Calculated properties

At the HSE06 hybrid DFT level, Ir3Co (Imm2) (spins 120° spiral) (remark: doubtful) shows an energy relative to the parallel start of 5.858 meV per Co atom.
At the PBEsol+U level, monoclinic CoB2O4 (C2/c) (90-degree spiral spin configuration) (remark: doubtful: the run may have ended in a false, metastable or unconverged electronic or spin state) shows an energy relative to the parallel start of 125.2 meV per Co atom.
At the DFT-LDA level, monoclinic Mg2CoCu3O6 (Pm) (↑↑↓ spin order) (remark: doubtful) shows an energy relative to the parallel start of -0.777 meV per Co atom.
At the r2SCAN meta-GGA level, rhombohedral Rh4CoSi2 (R-3m) (↑↑↓ spin order) (remark: doubtful) shows an energy relative to the parallel start of -180.5 meV per Co atom.
According to DFT-LDA, monoclinic Ru3Ir3Co (Cm) (120-degree spiral spin configuration) (remark: doubtful) has an energy relative to the parallel start of 46.79 meV per Co atom.
At the r2SCAN meta-GGA level, monoclinic Ru5Co2 (C2/m) (120-degree spiral spin configuration) (remark: doubtful) shows an energy relative to the parallel start of 268.1 meV per Co atom.
According to BLYP, orthorhombic Ir5Co (Amm2) (90-degree spiral spin configuration) (remark: doubtful) has an energy relative to the parallel start of 10.80 meV per Co atom.
At the r2SCAN meta-GGA level, cubic Co (Fm-3m) (↑↑↓↓ spin order) (remark: doubtful) shows an energy relative to the parallel start of 433.1 meV per Co atom.
At the DFT-LDA level, Na2CoSe2 (Ibam) (spins up-up-down) (remark: doubtful) shows an energy relative to the parallel start of 2.973 meV per Co atom.
At the HISS level, HfZr3Co4Pt4In4 (P-43m) (spins tetrahedral) (remark: doubtful) shows an energy relative to the parallel start of 6.554 meV per Co atom.
At the rVV10 level, CoO (F-43m) (spins up-up-down-down) (remark: doubtful) shows an energy relative to the parallel start of -115.5 meV per Co atom.
According to vdW-DF-cx+U, monoclinic BaCoSeSO8 (Cm) (↑↑↓ spin order) (remark: doubtful) has an energy relative to the parallel start of 0.432 meV per Co atom.
According to r2SCAN meta-GGA, monoclinic Rh5Co (P2/m) (↑↑↓ spin order) (remark: doubtful) has an energy relative to the parallel start of 78.68 meV per Co atom.
According to DFT (PBEsol), orthorhombic CoPt2 (Immm) (↑↑↓↓ spin order) (remark: doubtful) has an energy relative to the parallel start of 128.1 meV per Co atom.